Computed values

According to r2SCAN, rhombohedral La1 Rh3 [R3̄m, No. 166] has a ρ of 10.3 g/cm³.
According to r2SCAN, Ba2IrF8 [C2/m] has a ρ of 5.16 g/cm³.
According to r2SCAN, tetragonal Al1 Bi1 O3 [P4mm, No. 99] has a ρ of 7.98 g/cm³. Experimentally, Al1 Bi1 O3 (perovskite, R3c) has a density of 8.201 g/cm³ (from unit-cell volume).
According to r2SCAN, CaTa2O6 [Pm-3] has a ρ of 7.02 g/cm³.
At the r2SCAN level, AgCd3Zr3F20 [P63/m] shows a ρ of 4.49 g/cm³.
At the r2SCAN level, cubic Ga1 In1 Sn1 Zn1 [F4̄3m, No. 216] (remark: elastically unstable) shows a ρ of 6.98 g/cm³.
According to r²SCAN+rVV10, cubic Ag3 Hf1 In1 Te4 [P4̄3m, No. 215] (remark: elastically unstable) has a ρ of 6.13 g/cm³.
At the r2SCAN level, LaNiGa3 [I-4m2] shows a ρ of 7.26 g/cm³.
According to r2SCAN, hcp Co [P63/mmc] has a ρ of 9.21 g/cm³. As measured, Co (P63/mmc) has a density of 8.85 g/cm³ (ε, hexagonal).
At the r2SCAN level, tetragonal Hf2 Ru1 V2 [I4/mmm, No. 139] shows a ρ of 10.9 g/cm³.
At the r2SCAN level, orthorhombic Ge1 La1 Pt1 Zn2 [Imm2, No. 44] shows a ρ of 9.25 g/cm³.
According to r2SCAN, cubic Ca2 F1 O6 Ta2 [Fd3̄m, No. 227] has a ρ of 6.71 g/cm³.